First-principles data

compound; symmetry; system; method; remark; surface energy [J m⁻²]
NbIrCo intermetallic; P63/mmc; (11-20) face, thickness t = 8.4 Å; r²SCAN; -; 2.5
ordered InGa0.5Al0.5Se3(0 0 1) slab; C2/c; thickness t = 5.3 Å; LDA; doubtful: it includes the strain energy of another functional's geometry; 0.2
PtO2; Pa-3; (001) surface, 7.4 Å film; HSE06; doubtful: it includes the strain energy of another functional's geometry; 2.1
AuAsTe(0 1 0) slab; Cm; thickness t = 6.0 Å; LDA; doubtful: it includes the strain energy of another functional's geometry; 0.6
Mn2Rh6B; Fm-3m; (111) surface, 13.4 Å film; r2SCAN+rVV10; doubtful: it includes the strain energy of another functional's geometry; 2.4
HfCu4Zn4 intermetallic; I4/mmm; (1 0 0) face, thickness t = 8.4 Å; r2SCAN+SOC; doubtful: it includes the strain energy of another functional's geometry; 1.6
ScTaN2; P63/mmc; (11-20) surface, 6.1 Å film; PET-MAD-S 1.6 (machine-learned potential); -; 3.0
LaYBi intermetallic; I4/mmm; (1 0 0) face, thickness t = 8.9 Å; r²SCAN; -; 0.9
HgSbTeI(0 1 0) slab; Cm; thickness t = 6.4 Å; revTPSS; doubtful: it includes the strain energy of another functional's geometry; 0.3
Sr2Zr3O8 (strontium zirconium oxide); C2/m; (1 1 0) face, thickness t = 16.9 Å; PBEsol; -; 1.0
SrGaTaO5 (strontium gallium tantalum oxide); C2/c; (0 1 0) face, thickness t = 9.2 Å; PBEsol; -; 2.2
CsZnInP2; C2/m; (010) surface, 8.3 Å film; r2SCAN+D3(BJ)-ATM; -; 0.6
RhCu4Al5 intermetallic; P4/m; (1 1 0) face, thickness t = 9.3 Å; r²SCAN; -; 1.7
In2GaP2As(0 1 0) slab; Cm; thickness t = 8.2 Å; r2SCAN+D3(BJ)-ATM; -; 0.8
nickel(II) selenite(1 0 0) slab; Pnma; thickness t = 11.7 Å; HSE06; not the ground state; 0.5
NiCuSb2 (nickel copper antimonide); P-3m1; (11-20) face, thickness t = 4.0 Å; r²SCAN; -; 0.7
MgYGe (magnesium yttrium germanide); I4/mmm; (0 0 1) face, thickness t = 15.1 Å; r²SCAN; -; 0.9
Rh6Zn5B (rhodium zinc boride); Immm; (0 1 0) face, thickness t = 8.9 Å; PBEsol; -; 2.0
nickel antimonide sulfide(0 0 1) slab; P213; thickness t = 8.8 Å; PET-OMat-S (machine-learned potential); -; 0.4
MgPbSe2; C2/m; (100) surface, 4.0 Å film; MS1; doubtful: it includes the strain energy of another functional's geometry; 0.3
Pt2Ni3Al5; P4/mmm; (110) surface, 4.2 Å film; HSE06; doubtful: it includes the strain energy of another functional's geometry; 1.5
BaCoRhGe2; I-4m2; (100) surface, 4.1 Å film; LDA; doubtful: it includes the strain energy of another functional's geometry; 1.5
Mg4AgGa5 intermetallic; P4/mmm; (1 1 0) face, thickness t = 8.4 Å; HSE06; doubtful: it includes the strain energy of another functional's geometry; 0.7
YAg8 intermetallic; I4/mmm; (1 1 0) face, thickness t = 12.4 Å; PBEsol; -; 1.0